DFT results

## epsilon-TaN in P-62m, No. 189, at 600 kelvin
r²SCAN results
percentage ratio of third-order to harmonic forces under classical thermal sampling: 15
percentage contribution of four-phonon processes to the scattering of heat-carrying phonons: 26
coherences' conductivity κ_C as a percentage of total lattice thermal conductivity: 0.00

## Ni2B in I4/mcm
r²SCAN results
phonon cutoff frequency: 568 cm-1
arithmetic mean of the phonon frequencies: 306 cm-1
Debye temperature from the mean lattice vibrational frequency: 587 K
largest phonon band gap: 36 cm-1
zero-point energy (ZPE): 56.9 meV per atom
specific isochoric heat capacity c_v at T = 298 K: 0.479 kJ/(kg K)

## orthorhombic ScCu3O6 in Cmmm, No. 65
r²SCAN results
remark: without LO-TO splitting
ω_max(Γ): 686 cm-1

## rhombohedral Bi2Te3 in R-3m
r2SCAN+rVV10 results
mean Bi on-site force constant: 73 N/m
mean Te on-site force constant: 68 N/m

## arsenopyrite-type RuSbS
r²SCAN results
Fröhlich coupling constant α for electrons: 0.463
stabilisation energy of the electron polaron: 15 meV
polaron effective mass m*_p (electron): 1.7 m_e
hole Fröhlich coupling constant: 0.295
polaron binding energy E_p (holes): 9.9 meV
polaron-renormalised hole mass: 0.69 m_e

## Sr3AlAs3 in Cmce, at 600 K
r2SCAN+rVV10 results
ω at 50% κ_ph accumulation (100 nm grains): 39 cm-1
ω at 90% κ_ph accumulation (100 nm grains): 108 cm-1

## monoclinic ordered In0.125Ga0.875N in Cm, No. 8
r²SCAN results
In phonon band center: 179 cm-1
Ga phonon band center: 237 cm-1
N phonon band center: 585 cm-1

## trigonal Cu2SmLiP2 in P-3m1, No. 164
r²SCAN results
resistivity temperature coefficient α at 300 K: 0.37 % per K
volume resistivity at 77 K: 4.9 uOhm cm
resistivity of a 8 nm nanowire along the most favorable of the three axes at 300 K: 130 uOhm cm
electronic mean free path λ at T = 300 K weighted by contribution to the current: 24 nm
transport relaxation time τ_tr (Drude model, 300 K): 34 fs
electronic contribution to the thermal conductivity at 300 K (Wiedemann–Franz law): 22 W/m·K

## hexagonal ZnMg2LaP3 in P63/mmc, No. 194
r²SCAN results
low-frequency dielectric constant: 18.1

## SrSn3O4 in P-62c
HSE06 results
high-frequency relative permittivity: 5.54
refractive index: 2.35
birefringence magnitude: 0.097
reflectivity below the band gap: 0.163
electronic dipole polarizability: 20.9 Å³ per formula unit

## rhombohedral Mo6CaS8 in R-3, No. 148
r²SCAN results
mean Ca on-site force constant: 43 N/m
mean Mo on-site force constant: 292 N/m
mean S on-site force constant: 149 N/m

## rhombohedral Ga7S10 in R32, No. 155
r²SCAN results
Ga phonon band center: 179 cm-1
S phonon band center: 261 cm-1

## Na3SbO4 in P2/c
HSE06 results
high-frequency relative permittivity: 2.91
refractive index: 1.71
birefringence magnitude: 0.122
reflectivity below the band gap: 0.068
electronic dipole polarizability: 9.02 Å³ per formula unit

## Fe2(C2O4)(HPO4)2·2H2O in P-1
r2SCAN+U+rVV10 results
phonon cutoff frequency: 3499 cm-1
ω_LO,max at Γ: 3499 cm-1
arithmetic mean of the phonon frequencies: 796 cm-1
Debye temperature from the mean lattice vibrational frequency: 1527 K
largest phonon band gap: 1430 cm-1
zero-point energy (ZPE): 148.0 meV per atom

## rhombohedral EuCa3Br8 in R-3m, No. 166
r2SCAN+rVV10 results
remark: without LO-TO splitting
ω_max(Γ): 246 cm-1

## Bi6SeO12 in R-3
r²SCAN results
phonon cutoff frequency: 669 cm-1
arithmetic mean of the phonon frequencies: 276 cm-1
Debye temperature from the mean lattice vibrational frequency: 530 K
largest phonon band gap: 14 cm-1
zero-point energy (ZPE): 51.4 meV per atom
specific isochoric heat capacity c_v at T = 298 K: 0.260 kJ/(kg K)

## defect chalcopyrite ZnGa2Se4 in I-4
r²SCAN results
remark: signs depend on the cell's orientation
Pockels coefficient r41: -3.33 pm/V
Pockels coefficient r63: -3.27 pm/V
Pockels coefficient r51: 0.37 pm/V
Pockels coefficient r13: 0.33 pm/V

## tetragonal BiCa2Ba2AsO in I4mm, No. 107, at 600 kelvin
r2SCAN+rVV10 results
median speed of the phonons responsible for heat conduction along the hardest heat-flow direction: 1.6 km/s
median lifetime of the phonons responsible for heat conduction along the hardest heat-flow direction: 17 ps

## tetragonal ordered Mg0.25Cd0.25Zn0.5Te in I-42m, No. 121
r²SCAN results
Frohlich parameter (hole): 0.70
electron Fröhlich coupling constant: 0.35

## Ba2CaTeO6 in Fm-3m
r²SCAN results
Fröhlich coupling constant α for electrons: 2.52
stabilisation energy of the electron polaron: 133 meV
polaron effective mass m*_p (electron): 0.80 m_e
hole Fröhlich coupling constant: 5.48
polaron binding energy E_p (holes): 305 meV
effective longitudinal optical phonon frequency: 51 meV

## VCrO4-III, at 300 kelvin
r2SCAN+U results
lattice thermal conductivity along the a axis within a single 100 nm grain: 15 W/m·K
b-axis lattice thermal conductivity of a single 100 nm grain: 14 W/m·K
lattice thermal conductivity κ_L of an individual 100 nm crystallite along the c axis: 16 W/m·K

## monoclinic MoScSr2O6 in P21/c, No. 14
r2SCAN+U results
mean Sr on-site force constant: 99 N/m
mean Sc on-site force constant: 262 N/m
mean Mo on-site force constant: 502 N/m
mean O on-site force constant: 176 N/m

## monoclinic ScYSrTe4 in P2/m, No. 10
r2SCAN+rVV10 and r2SCAN results
wavenumber of the most intense infrared band: 143 cm-1
absolute infrared intensity of the most intense band: 867 km/mol
total IR intensity: 2389 km/mol
highest polar LO phonon frequency: 242 cm-1

## scheelite-type VLuO4 in I41/a, No. 88
r²SCAN results
high-frequency relative permittivity: 4.84
ionic permittivity: 11.1
refractive index: 2.20
birefringence magnitude: 0.115
reflectivity below the band gap: 0.141
electronic dipole polarizability: 9.10 Å³ per formula unit

## chondrodite (Mg5Si2O8F2), p-type conduction
HSE06 + spin-orbit coupling results
Seebeck coefficient α for a doping density of 1e+18/cm³ at 900 K: 794 μV/K
Seebeck coefficient α for a doping density of 1e+19/cm³ at 900 K: 595 μV/K
Seebeck coefficient α for a doping density of 1e+20/cm³ at 900 K: 397 μV/K
Seebeck coefficient α for a doping density of 1e+21/cm³ at 900 K: 199 μV/K

## orthorhombic TiOBr in Pmmn, No. 59, at 600 kelvin
r2SCAN+U+rVV10 results
κ_L: 4.1 W/m·K
lattice thermal conductivity without isotope scattering: 4.1 W/m·K
lattice thermal conductivity κ_L for 100 nm grains: 3.4 W/m·K
thermal diffusivity α (lattice only): 2.0 mm²/s
heat capacity at constant volume (C_v): 2.10 MJ/(m³ K)
specific-heat-weighted anharmonic phonon linewidth in percent of frequency: 4.9

## ScInS3 in Cmc21
r²SCAN results
powder SHG coefficient: 12.2 pm/V
max. d_SHG (all polarizations parallel): 17.4 pm/V
nonlinear optical Miller delta δ_M: 0.087 pm/V

## CaPtIrO6 in P-31c
r2SCAN and HSE06 results
high-frequency relative permittivity: 7.76
ionic permittivity: 6.67
refractive index: 2.78
birefringence magnitude: 1.020
reflectivity below the band gap: 0.222
electronic dipole polarizability: 19.2 Å³ per formula unit

## tetragonal PtRuZr2Sb2 in I-42d, No. 122
HSE06 + spin-orbit coupling results
S (undoped, 900 K): 159 μV/K

## monoclinic ZnBa2GeO in P21/m, No. 11, at 300 kelvin
r2SCAN+rVV10 results
median mean free path of heat-carrying phonons: 23 nm
thermal-conductivity-weighted median phonon group velocity: 2.0 km/s
median τ_ph (heat carriers): 9.5 ps

## CaZrGe2O7 in C2
r²SCAN results
remark: signs depend on the cell's orientation
clamped-ion electro-optic coefficient r43: -0.33 pm/V
clamped-ion electro-optic coefficient r41: 0.33 pm/V
clamped-ion electro-optic coefficient r32: -0.34 pm/V
clamped-ion electro-optic coefficient r61: 0.21 pm/V
clamped-ion electro-optic coefficient r52: 0.33 pm/V
clamped-ion electro-optic coefficient r63: 0.33 pm/V

## Zn2SiO4 phase III, p-type conduction
r2SCAN + spin-orbit coupling results
Seebeck coefficient α for a doping density of 1e+18/cm³ at 300 K: 613 μV/K
Seebeck coefficient α for a doping density of 1e+19/cm³ at 300 K: 416 μV/K
Seebeck coefficient α for a doping density of 1e+20/cm³ at 300 K: 232 μV/K
Seebeck coefficient α for a doping density of 1e+21/cm³ at 300 K: 114 μV/K